Compound	Symmetry	Case	Functional	Remark	log10 of the equilibrium concentration of dissolved N in atoms per host atom at 100 °C	log10 of the equilibrium concentration of dissolved N in atoms per host atom at 400 °C	log10 of the equilibrium concentration of dissolved N in atoms per host atom at 800 °C
Ti<sub>2</sub>AlC	P6<sub>3</sub>/mmc	nitrogen in an interstitial position, in 1 bar NH<sub>3</sub> + 1 bar H<sub>2</sub>, provided no compound precipitates	r²SCAN	not checked against measurements; beyond the dilute limit, so only a formal value	11.3	6.6	4.6